DFT results

- Mo2RhNi (Pmmm), (110) surface, 4.4 Å film: LDA density of states within about 0.2 eV of the Fermi level 1.055 states/eV per atom
- Ta4Co5 (I4/mmm): PBEsol+SOC density of states within about 0.2 eV of the Fermi level 0.988 states/eV per atom
- Mg-Sc-Ni compound MgSc$_{2}$Ni (P4/mmm), (110) surface plane, 9.0 Å film: LDA density of states within about 0.2 eV of the Fermi level 0.980 states/eV per atom
- Fe-Ir-Rh compound Fe$_{2}$IrRh$_{6}$ (C2/m): EV93 density of states within about 0.2 eV of the Fermi level 1.259 states/eV per atom, spin polarisation near the Fermi level 21.51 %, largest spin moment on one atom 2.943 μB